- α-cristobalite SiO2(101) with 4.9 Q³ silanols/nm², O atom (in C6H19HfInN3O2; bonded to H and In; accepting an H bond from O) of the adsorbed product of the step In-O-H* + Hf(NMe2)4 → In-O-Hf(NMe2)3* + HNMe2 (earlier: InMe3 binds at O-H and loses Me as CH4, then H2O replaces the grafted group's Me with OH, releasing CH4 (twice)), coverage 0.61 per nm²: PBEsol ΔSCF on r2SCAN+rVV10 geometries (remark: not checked against measurements; the product may have lower forms) O 1s core-level shift with respect to O bound to 2 H atoms in gaseous H2O -2.57 eV
- MnP-type RhSi(010) with 7.8 O atoms per nm², deposited at random and annealed, mean of 2 samples, 142 Å² surface cell: LAK + Boltzmann transport (remark: the same calculation in r2SCAN missed its lab check on pure metals) drift-momentum loss fraction 1 − p on electron scattering (specular = 0) 0.935, resistivity size-effect coefficient per surface, Δρ × t, thick-film limit, average over current directions 189.65 μΩ cm nm, (ρ − ρ_bulk)·d per surface of a thick film, current parallel to [100] 330.13 μΩ cm nm, (ρ − ρ_bulk)·d per surface of a thick film, current parallel to [001] 49.68 μΩ cm nm
- free-standing brookite TiO2(001) slab with 6 cation layers, indexed on a 9.2 × 5.4 × 5.1 Å cell, with 2 HF taken up on each face per 50 Å² cell: one-shot HSE06 on r2SCAN+rVV10 orbitals and geometries (remark: not checked against measurements) surface energy per unit area (mean of both faces, relative to the crystal and free HF at 0 K) 0.04 J m-2, adsorption energy per HF relative to the bare film (negative if favorable) -1.403 eV
- amorphous indium gallium zinc oxide with an atomic ratio of In:Ga:Zn = 1:3:6, Zn atom (bonded to 4 O; 3.69 Å from the defect) at an O vacancy (charge +2; the missing O was bonded to 1 In, 2 Ga and 1 Zn; nearest metals Zn at 2.3 Å, In at 2.6 Å, Ga at 2.8 Å, Ga at 2.9 Å and Ga at 3.1 Å): r2SCAN (remark: such values missed their lab check; a learned potential made the glass) nuclear quadrupole coupling constant C_Q of ⁶⁷Zn 12.0 MHz, EFG asymmetry parameter η 0.45
- corundum (aluminum(III) oxide), Li dopant on an Al site (LiAl), charge -2, atom: Al with 6 O at 1.88 to 1.94 Å, 2.7 Å from the defect: PBEsol ΔSCF on r2SCAN geometries (remark: such values missed their lab check, which had only other elements) binding-energy shift of the Al 2p photoemission peak from its position in the defect-free material -1.18 eV
- gas-phase reaction Al(dmp)3 → Al(dmp)2 + dmp, dmp: 3-dimethylaminopropyl: a collision-limit estimate on r2SCAN-D4//PBE0-D3(BJ) (remark: not checked against measurements) log10 of an upper bound on the high-pressure rate constant in s⁻¹ at 200 °C -11.3, log10 of an upper bound on the high-pressure rate constant in s⁻¹ at 300 °C -5.5, log10 of an upper bound on the high-pressure rate constant in s⁻¹ at 400 °C -1.4
- the reaction CH2CO* → CH2* + CO* on Pt(111): RPBE//rev-vdW-DF2 E_TS − E_IS, with the adsorbed reactant as initial state 0.99 eV, E_TS − E(gas-phase reactant) -0.10 eV
- splitting of the silicon model compound SiH2F-SiH3 at the Si-Si bond by the HF2⁻ anion in water, 3 further explicit waters, etchant at 1 mol/L, associative path: DLPNO-CCSD(T)/CBS//B3LYP-D4 plus ωB97M-V/SMD solvation (remark: this method missed its lab check) Gibbs energy change ΔG for forming the prereaction complex from the separated reactants at 25 °C 29.6 kJ/mol, G(first intermediate, adduct) − G(separated reactants) at 25 °C 14.7 kJ/mol, Gibbs free energy ΔG at 25 °C of the second transition state, in which the Si–Si bond breaks, referenced to infinitely separated reactants 73.5 kJ/mol, relative Gibbs energy ΔG of INT2 (bond cleaved, incoming group bound to the central atom, 25 °C, separated reactants as zero) 65.9 kJ/mol, Gibbs free energy of intermediate 3 (bond cleaved, new group on the central atom) relative to the separated reactants at 25 °C 54.0 kJ/mol, Gibbs free energy change from the separated reactants to the product complex at 25 °C -119.4 kJ/mol
- the aqueous oxidation of the Ge-Si bond of GeH2(SiH3)-SiH3 (a cluster model of SiGe) by peracetic acid with HF, 3 further explicit waters, etchant at 1 mol/L, its parts already together, one-step oxidation: ωB97M-V/SMD//B3LYP-D4 (remark: this method missed its lab check; the change with temperature is unreliable; ωB97M-V's barriers for Ge and SiGe are far above those from measured etch rates) ΔG‡ at 80 °C (maximum rise in G from the reactants or any prior minimum) 120.5 kJ/mol, log10 of the Eyring rate constant per bond (s⁻¹) at 80 °C and 1 M preassociated etchant -5.0
- F⁺ fragment ion production via e⁻ + InFI → InI + F⁺ + 2e⁻ in the gas phase: PBE0-D3(BJ)//ωB97X-D3(BJ) (remark: not checked against measurements) thermodynamic threshold (T = 0 K) 20.27 eV
- monoclinic (P21/c) ZrO2 with Y on 6.25% and Si on 3.12% of cation sites and compensating vacancies on 1.56% of O sites, stress-free, one quasi-random Zr29Y2SiO63 cell: LDA ⟨ε^S⟩, static relative permittivity 19.1, minimum principal static dielectric constant (clamped, constant strain) 16.3, median principal value of the static relative permittivity tensor, constant strain 19.2, largest principal static relative permittivity ε^S 21.6
- 2H-aluminium nitride, Fe dopant on an Al site (FeAl), neutral, 5 unpaired electrons, averaged over directions: r2SCAN + T-matrix and Boltzmann transport (remark: this method missed its lab check; leaves out scattering by the defect's spin or reorientation) defect concentration n_d that lowers κ_L by 10% at 300 K 8.9e+18 cm^-3, defect concentration n_d that lowers κ_L by 50% at 300 K 1.5e+20 cm^-3
- AlMe3 adsorbed on bare GaAs(110), coverage 0.74 per nm², intact: RPBE-D3//r2SCAN+rVV10 (remark: the same calculation in r2SCAN+rVV10 missed its lab check) adsorption energy with respect to half a free trimethylaluminium dimer -0.53 eV
- NaHg2 (P6/mmm): r2SCAN + Boltzmann transport with electron-phonon scattering (remark: this method missed its lab check on Hall coefficients for a constant mean free path; the lattice has imaginary phonons at 295 K in one or more functionals) 295 K ordinary Hall coeff. (low field, B along a, − for electrons, + for holes) -1.46 ×10⁻¹⁰ m³/C, weak-field ordinary Hall constant at 295 K for a c-axis field (positive if hole-like) -3.64 ×10⁻¹⁰ m³/C, direction-averaged initial slope dρ_H/dB of the ordinary Hall resistivity at 295 K (negative if electron-like) -2.19 ×10⁻¹⁰ m³/C, 295 K Hall mobility calculated from directional means (phonon scattering only) 9.7 cm²/Vs
- diamond cubic elemental silicon, substitutional Se atom (SeSi), net spin 0 μB at charge +2 and 1 μB at charge +1: HSE06 (remark: such values missed their lab check) luminescence band width at 0 K for capture of an electron by the defect with charge +2 0.08 eV, photoluminescence linewidth at 0 K for recombination of a valence-band hole with the defect in charge state +1 0.08 eV
- hydroxylated wurtzite ZnO(0001) surface with 5.6 OH per nm² in bridge sites, surface Zn atom (bonded to 5 O; 1.1 Å below the surface's top heavy atom; one of 6 alike): HSE06 ΔSCF on r2SCAN+rVV10 geometries (remark: the slab has an unscreened polarization field; the slab's own field lowers the top's lines by roughly 0.2 eV against the substrate's) Zn 2p3/2 binding energy shift relative to the substrate peak 0.55 eV
- rutile tin(IV) oxide (No. 136), H interstitial (H_i), charge +1, atom: Sn with 6 O at 2.02 to 2.21 Å, 2.6 Å from the defect: PBEsol ΔSCF on r2SCAN geometries (remark: such values missed their lab check, which had only other elements) binding-energy shift of the Sn 3d photoemission peak from its position in the defect-free material 0.58 eV
- SiH2Cl2* → SiH2Cl* + Cl* on Si-terminated TiSi(210) (b < c < a): rev-vdW-DF2 (remark: it probably has a faster way to split) d_TS(Si-Cl), breaking bond 2.73 Å, modulus of the imaginary harmonic frequency of the transition structure on a rigid slab 134 1/cm, q_ads(TS), net Bader charge -0.89 e, ZPVE correction to the forward barrier height -0.01 eV
- C (Fd-3m), perfect screw dislocation, Burgers vector 1/2⟨110⟩, line along ⟨110⟩, core structure: glide set, reconstructed with a double period, dipole array with cores 12 Å apart: HSE06 on r2SCAN geometries (remark: this method missed its lab check) highest occupied level relative to the bulk VBM (bulk band gap 5.29 eV) 0.09 eV, lowest empty electronic level referenced to the bulk E_v (E_g,bulk = 5.29 eV) 4.53 eV
- glassy In2O3, 72 In atoms, defect-free, quenched sample 4: r2SCAN (remark: not checked against measurements; a learned potential made the glass) site-averaged In 1s binding energy shift ΔE_B neglecting final-state effects for the 30 atoms with a first coordination shell of 5 O, relative to the overall In average 0.11 eV, site-averaged In 1s binding energy shift ΔE_B neglecting final-state effects for the 40 atoms with a first coordination shell of 6 O, relative to the overall In average -0.08 eV
- SiH4 adsorbate on a fluorinated m-HfO2(-111) slab, 18.3 F atoms/nm², coverage 0.76 per nm², intact: r2SCAN+rVV10 (remark: the surface is metastable, as it has a lower form) Q_Bader(adsorbate), net 0.07 e, vacuum level shift ΔE_vac due to adsorption -0.33 eV
- a-InGaZnO4 at a low density of 4.75 g/cm³, H atom (neighbours Ga at 1.53 Å (which has 3 O); nearest O at 2.86 and 2.91 Å) at interstitial H (charge -1; as H on metal; nearest metals Ga at 1.5 Å, Ga at 3.2 Å and In at 4.0 Å): r2SCAN (remark: such values missed their lab check, which had only other elements; a learned potential made the glass; usually not the lowest form at this charge) quadrupolar coupling C_Q(²H) 0.082 MHz, EFG asymmetry parameter η 0.01
- D023 zirconium trialuminide, (100) top surface, current along [010], single crystal with fully diffuse surfaces, D023 structure: r2SCAN + a Boltzmann size-effect model (remark: not checked against measurements; its bulk resistivity comes from a calculation that missed its lab check) electrical resistivity at T = 295 K for a square cross-section interconnect line with 5 nm width 40.0 μΩ-cm, electrical resistivity at T = 295 K for a square cross-section interconnect line with 10 nm width 24.1 μΩ-cm, electrical resistivity at T = 295 K for a square cross-section interconnect line with 20 nm width 16.0 μΩ-cm
- amorphous Si2N2O terminated with 1.7 NH2, 3.4 OH and 3.4 NH groups per nm², etch step (*N)(*O)2SiF + HF(g) → (*O)2SiF2 + *NH (HF breaking the Si-N back bond, with a neighbouring group of the surface as the proton's relay), at the Si that starts bonded to F at 1.59, O at 1.62, O at 1.62 and N at 1.70 Å, whose 1.70 Å bond breaks, 1.18 nm² cell: rev-vdW-DF2//r2SCAN+rVV10 (remark: not checked against measurements; one patch of a glass that a learned potential made; one site of one small amorphous model; the surface is metastable, as it has a lower form) adsorption energy ΔE_ads of the unreacted species (more negative = more strongly bound) -0.54 eV